Simulation summary

| compound | space group | case | method | remark | result |
|---|---|---|---|---|---|
| CuZn3InS5 | P1 | electrons | HSE06 + SOC | - | Seebeck coefficient at 600 K and a carrier concentration of 1e+18 cm⁻³ -382 μV K⁻¹; Seebeck coefficient at 600 K and a carrier concentration of 1e+19 cm⁻³ -195 μV K⁻¹; Seebeck coefficient at 600 K and a carrier concentration of 1e+20 cm⁻³ -63 μV K⁻¹ |
| PdGeSeS$_{2}$ | C2/m, No. 12 | positive charge carriers (holes) | r²SCAN + SOC | The undoped crystal's own electrons and holes change the coefficient by 10 μV/K or more up to 10¹⁸ per cm³ at 900 K, and the second set's often at heavier doping and lower temperature too. Those values hang on the gap, and on giving electrons and holes the same relaxation time. r2SCAN usually makes a gap too narrow. HSE06 gives these bands a gap of 2.03 eV | Seebeck coefficient at 600 K and a carrier concentration of 1e+18 cm⁻³ 627 μV K⁻¹; Seebeck coefficient at 600 K and a carrier concentration of 1e+19 cm⁻³ 430 μV K⁻¹; Seebeck coefficient at 600 K and a carrier concentration of 1e+20 cm⁻³ 241 μV K⁻¹; Seebeck coefficient at 600 K and a carrier concentration of 1e+21 cm⁻³ 109 μV K⁻¹ |
| CaWON$_{2}$ | P1, No. 1 | free carriers (electrons) | r²SCAN + SOC | The undoped crystal's own electrons and holes change the coefficient by 10 μV/K or more up to 10¹⁸ per cm³ at 900 K, and the second set's often at heavier doping and lower temperature too. Those values hang on the gap, and on giving electrons and holes the same relaxation time. r2SCAN usually makes a gap too narrow. HSE06 gives these bands a gap of 1.62 eV | Seebeck coefficient at 600 K and a carrier concentration of 1e+18 cm⁻³ -637 μV K⁻¹; Seebeck coefficient at 600 K and a carrier concentration of 1e+19 cm⁻³ -440 μV K⁻¹; Seebeck coefficient at 600 K and a carrier concentration of 1e+20 cm⁻³ -249 μV K⁻¹; Seebeck coefficient at 600 K and a carrier concentration of 1e+21 cm⁻³ -80 μV K⁻¹ |
| LaZnPO | P4/nmm, No. 129 | free carriers (electrons) | HSE06 + SOC | - | Seebeck coefficient at 600 K and a carrier concentration of 1e+18 cm⁻³ -441 μV K⁻¹; Seebeck coefficient at 600 K and a carrier concentration of 1e+19 cm⁻³ -249 μV K⁻¹; Seebeck coefficient at 600 K and a carrier concentration of 1e+20 cm⁻³ -96 μV K⁻¹ |
| HgC4N2H4Cl2 | C2/m | holes | r²SCAN + SOC | - | Seebeck coefficient at 600 K and a carrier concentration of 1e+18 cm⁻³ 741 μV K⁻¹; Seebeck coefficient at 600 K and a carrier concentration of 1e+19 cm⁻³ 543 μV K⁻¹; Seebeck coefficient at 600 K and a carrier concentration of 1e+20 cm⁻³ 348 μV K⁻¹; Seebeck coefficient at 600 K and a carrier concentration of 1e+21 cm⁻³ 171 μV K⁻¹ |
| Rb$_{2}$AgTaS$_{4}$ | Fddd, No. 70 | free carriers (electrons) | HSE06 + SOC | - | Seebeck coefficient at 600 K and a carrier concentration of 1e+18 cm⁻³ -754 μV K⁻¹; Seebeck coefficient at 600 K and a carrier concentration of 1e+19 cm⁻³ -556 μV K⁻¹; Seebeck coefficient at 600 K and a carrier concentration of 1e+20 cm⁻³ -357 μV K⁻¹; Seebeck coefficient at 600 K and a carrier concentration of 1e+21 cm⁻³ -156 μV K⁻¹ |
| Cu$_{2}$InGaTe$_{2}$Se$_{2}$ | C2, No. 5 | positive charge carriers (holes) | HSE06 + SOC | - | Seebeck coefficient at 600 K and a carrier concentration of 1e+18 cm⁻³ 530 μV K⁻¹; Seebeck coefficient at 600 K and a carrier concentration of 1e+19 cm⁻³ 338 μV K⁻¹; Seebeck coefficient at 600 K and a carrier concentration of 1e+20 cm⁻³ 180 μV K⁻¹; Seebeck coefficient at 600 K and a carrier concentration of 1e+21 cm⁻³ 79 μV K⁻¹ |
| Ca$_{5}$Ge$_{2}$N$_{6}$ | C2/c, No. 15 | free carriers (electrons) | HSE06 + SOC | - | Seebeck coefficient at 600 K and a carrier concentration of 1e+18 cm⁻³ -435 μV K⁻¹; Seebeck coefficient at 600 K and a carrier concentration of 1e+19 cm⁻³ -242 μV K⁻¹; Seebeck coefficient at 600 K and a carrier concentration of 1e+20 cm⁻³ -88 μV K⁻¹ |